* C26H8F4N4S2 (P21/c), at 1 GPa: HSE06+D3 calculated direct gap Eg,dir 0.777 eV, harmonic mean of the directional hole effective masses 2.810 mₑ
* CrRuAs2 (No. 26), lattice fixed to that of RuCrP2: DFT-PBEsol average nearest-neighbor distance ⟨dNN⟩ 2.311 Å, As-site bond length averaged over the 8 nearest neighbours 2.443 Å
* Co4V3TaGe4 (No. 2): DFT-PBEsol cell volume per atom 12.8 A^3/atom
* TlCs2Cl3 (No. 71), lattice fixed to that of Cs2TlBr3: DFT-PBEsol calculated electronic band gap 3.90 eV
* MgPb4S3Se2 (No. 107), under +3% shear between [100] and [001]: DFT-PBEsol (remark: doubtful) harmonic mean of the directional hole effective masses 0.238 mₑ
* rhombohedral potassium niobium oxide, -4.5% biaxial strain parallel to (11-20), zero out-of-plane strain: SCAN+rVV10 conduction-band effective mass 0.42 mₑ
* Al2Mo2C (No. 194), lattice fixed to that of Mo2Ga2C: BEEF-vdW electronic density of states near the Fermi level (within about 0.2 eV) 0.426 states/eV per atom
* ScGa2In5N8 (No. 156): AK13 harmonic mean of the directional hole effective masses 0.560 mₑ